Computed values

Task: estimate the B1WC result for Bi₂SSb₂Te₅ [P2/m] (+1% biaxial strain in the (001) plane).
Answer: computed minimum direct energy gap 0.557 eV